{"formula": "trinickel diselenide (10-11)/cadmium telluride (100) stack", "xc": "r2SCAN+rVV10", "smallest cross-interface atomic separation [Å]": 2.59, "interface dipole [eV]": 0.02}
{"formula": "rubidium hydride (100)/KAs(001) interface", "xc": "r2SCAN+rVV10 with HSE06 band edges", "valence band offset E_v(RbH) − E_v(KAs) [eV]": -1.86, "conduction band offset E_c(RbH) − E_c(KAs) [eV]": 0.70}
{"formula": "monoclinic zirconia(11-1)/Ba3As14(001) interface", "xc": "r2SCAN+rVV10 with HSE06 band edges", "valence band offset E_v(ZrO2) − E_v(Ba3As14) [eV]": -1.93, "conduction band offset E_c(ZrO2) − E_c(Ba3As14) [eV]": 1.52}
{"formula": "R-3m MgAl2Se4(0001) on Pna21 ZnCl2(110)", "xc": "r2SCAN+rVV10", "work of separation (WoS) [J/m^2]": 0.16, "smallest cross-interface atomic separation [Å]": 3.41, "interface dipole [eV]": 0.01}